DFT results

| formula | symmetry | measured | functional | result |
|---|---|---|---|---|
| ordered K0.125Na0.875 | Fm-3m | - | r²SCAN | density 0.99 g/cc; decomposition energy ΔEd (compound minus competing phases) 25 meV/atom; E_coh per atom 1.02 eV/atom; total DOS at the Fermi energy 0.49 per eV per atom |
| ordered Mg0.25Zn0.75O | Cm | - | r²SCAN | density 5.00 g/cc; decomposition energy ΔEd (compound minus competing phases) 25 meV/atom; E_coh per atom 4.13 eV/atom |
| ruthenium boride (Ru3B) | P6_322 | - | r²SCAN | density 10.59 g/cc; decomposition energy ΔEd (compound minus competing phases) 348 meV/atom; E_coh per atom 6.09 eV/atom; total DOS at the Fermi energy 1.16 per eV per atom |
| NiCd2 intermetallic | I4/mcm | - | GGA-PBEsol | density 9.21 g/cc; decomposition energy ΔEd (compound minus competing phases) 20 meV/atom; total DOS at the Fermi energy 0.35 per eV per atom |
| ScRh5 | Cmmm | - | r²SCAN | density 10.69 g/cc; decomposition energy ΔEd (compound minus competing phases) 58 meV/atom; E_coh per atom 5.61 eV/atom; total DOS at the Fermi energy 1.11 per eV per atom |
| lithium zinc fluoride (LiZn2F5) | Cmcm | - | r²SCAN | density 3.99 g/cc; decomposition energy ΔEd (compound minus competing phases) 39 meV/atom; E_coh per atom 3.81 eV/atom |
| KTi3TaSi6As2 | Amm2 | - | r²SCAN | density 5.13 g/cc; E_coh per atom 4.93 eV/atom; total DOS at the Fermi energy 0.271 per eV per atom |
| scandium gallium oxide (ScGaO3) | Pnma | - | r²SCAN | density 5.40 g/cc; decomposition energy ΔEd (compound minus competing phases) 56 meV/atom; E_coh per atom 5.99 eV/atom |
| Ba3Ca2As3 | P63/mcm | - | r²SCAN+rVV10 | density 4.63 g/cc; decomposition energy ΔEd (compound minus competing phases) 87 meV/atom; E_coh per atom 3.76 eV/atom |
| SrPbAl4O2(BO3)4 | R-3 | - | r²SCAN | density 3.30 g/cc; decomposition energy ΔEd (compound minus competing phases) 44 meV/atom; E_coh per atom 6.35 eV/atom |
| platinum rhodium selenide (Pt3Rh6Se16) | P2/m | - | r²SCAN+rVV10 | density 7.84 g/cc; decomposition energy ΔEd (compound minus competing phases) 123 meV/atom; E_coh per atom 4.23 eV/atom; total DOS at the Fermi energy 0.46 per eV per atom |
| thorium plutonium titanium nitride (Th3PuTiN5) | Imm2 | - | r²SCAN | density 11.15 g/cc; decomposition energy ΔEd (compound minus competing phases) 64 meV/atom; E_coh per atom 6.66 eV/atom; total DOS at the Fermi energy 0.30 per eV per atom |
| cubic sodium tungsten bronze Na3W4O12 | Im-3 | - | r²SCAN | density 7.33 g/cc; decomposition energy ΔEd (compound minus competing phases) -2 meV/atom; E_coh per atom 5.97 eV/atom; total DOS at the Fermi energy 0.17 per eV per atom |
| FrCdAs | P4/nmm | - | r²SCAN+rVV10 | density 7.07 g/cc; decomposition energy ΔEd (compound minus competing phases) -85 meV/atom |
| potassium iridium silicide (KIr2Si2) | I4/mmm | - | r²SCAN | density 8.62 g/cc; decomposition energy ΔEd (compound minus competing phases) 41 meV/atom; E_coh per atom 5.43 eV/atom; total DOS at the Fermi energy 0.40 per eV per atom |
| Ba3Fe2O5Br2 | I2_13 | - | r²SCAN+U+rVV10 | density 5.00 g/cc; decomposition energy ΔEd (compound minus competing phases) -22 meV/atom |
| GdHg11PSe4S7 | Pc | - | r²SCAN+rVV10 | density 7.66 g/cc; decomposition energy ΔEd (compound minus competing phases) 123 meV/atom; E_coh per atom 2.34 eV/atom |
| calcium bismuth oxide (CaBi2O6) | P-31m | - | r²SCAN+rVV10 | density 7.05 g/cc; decomposition energy ΔEd (compound minus competing phases) 35 meV/atom; E_coh per atom 4.25 eV/atom |
| cesium lithium iodide (CsLi2I3) | Cmcm | - | r²SCAN | density 3.94 g/cc; decomposition energy ΔEd (compound minus competing phases) 11 meV/atom; E_coh per atom 2.78 eV/atom |
| monoclinic yttrium oxytungstate | - | Y2WO6 (P21/m): density = 6630 kg/m³, or 6.63 g/cm³ | r²SCAN | density 6.78 g/cc; decomposition energy ΔEd (compound minus competing phases) -61 meV/atom; E_coh per atom 7.00 eV/atom |
| Ti2TcBe intermetallic | P4/mmm | - | r²SCAN | density 6.04 g/cc; decomposition energy ΔEd (compound minus competing phases) 20 meV/atom; E_coh per atom 5.24 eV/atom; total DOS at the Fermi energy 0.66 per eV per atom |
| Ba4HfO6 | R-3c | - | GGA-PBEsol | density 7.00 g/cc; decomposition energy ΔEd (compound minus competing phases) 47 meV/atom |
| Pb8Cr7PoO32 | P1 | - | r²SCAN | density 6.30 g/cc; decomposition energy ΔEd (compound minus competing phases) 43 meV/atom; E_coh per atom 4.55 eV/atom |
| hafnium zirconium nitride (HfZr2N3) | P-3m1 | - | r²SCAN | density 9.36 g/cc; decomposition energy ΔEd (compound minus competing phases) 40 meV/atom; E_coh per atom 7.28 eV/atom; total DOS at the Fermi energy 0.32 per eV per atom |